Calculated properties

At the HSE06 level, an arsenic atom occupying an oxygen lattice site (As_O) in WRb3O3F3 in R3 (on 1 of 9 sublattice sites) (remark: doubtful) shows a calculated widest gap near the Fermi level of 1.345 eV.
At the LDA level, AgCa2N in Cmcm (remark: doubtful: it includes the strain energy of another functional's geometry) shows a formation energy of -0.80 eV per atom.
At the HSE03 level, RhPS in P2_13 shows an onset of strong absorption (10 per μm) of 2.443 eV, a reflectance at 589 nm of 41.80 %, a refractive index at 589 nm of 4.658, an extinction coefficient at 589 nm of 0.002, a refractive index at 193 nm of 2.130 and an extinction coefficient at 193 nm of 2.217.
According to PBEsol, the (010) facet of TlThTe2Br in P2_1/m (d_slab = 8.9 Å) has an ionization energy of 5.24 eV.
According to HISS, a gallium atom occupying an indium lattice site (Ga_In) in InCaB2O6 in R-3 (on 1 of 4 sublattice sites) has a density of states within about 0.4 eV of the Fermi level of 0.338 states/eV per atom.
According to PBEsol, CuHf3C in Cmcm has a density of states within about 0.2 eV of the Fermi level of 0.474 states/eV per atom, a shear modulus (Hill average) of 83.36 GPa, a Young's modulus (Hill average) of 212.8 GPa, a Poisson's ratio (Hill average) of 0.276, a longitudinal speed of sound in a polycrystal of 4.616 km/s and a transverse speed of sound in a polycrystal of 2.566 km/s.
According to optB86b-vdW, the (001) surface of GeO2 in Pnma (12.2 Å film) has an electron affinity of 6.69 eV.
According to LAK, the (11-20) facet of SnPb2S2Te in P-3m1 (d_slab = 8.5 Å) has an ionization energy of 4.57 eV.
At the PBEsol level, the (100) facet of Al2Zn2Mg in I4/mmm (d_slab = 11.6 Å) shows a calculated band gap of 0.00 eV.
At the HSE06 level, a neutral Mg-on-Cr antisite in MgCr2Te4 in Fd-3m (28-atom cell, from the pure elements) (remark: doubtful: it includes the strain energy of another functional's geometry) shows a formation energy of 0.08 eV.
At the HSE06 level, Ga8N2As3PSb2 in C2 shows an energy of mixing from Ga4NAs2Sb and Ga4NP2Sb in the I-42m structure of 0.910 meV/atom.
According to r2SCAN+rVV10, the (110) facet of AlW in Fd-3m (d_slab = 8.8 Å) has a density of states within about 0.2 eV of the Fermi level of 0.559 states/eV per atom.
According to MACE-MPA-0 (machine-learned potential), Sn2RhCa in Cmcm has a volume of 22.9 Å³ per atom.
According to HSE06, an arsenic atom occupying a phosphorus lattice site (As_P) in chalcopyrite magnesium germanium phosphide (on 1 of 16 sublattice sites) (remark: doubtful: it includes the strain energy of another functional's geometry) has a substitution energy of 0.07 eV.
At the r2SCAN+D4 level, the (001) facet of Ag2La4O in I4/mmm (d_slab = 15.1 Å) shows a density of states within about 0.2 eV of the Fermi level of 0.834 states/eV per atom.
At the AM05 level, a tantalum atom occupying a niobium lattice site (Ta_Nb) in RuMoNb6 in Pm-3 (on 1 of 24 sublattice sites) shows a density of states within about 0.4 eV of the Fermi level of 0.997 states/eV per atom.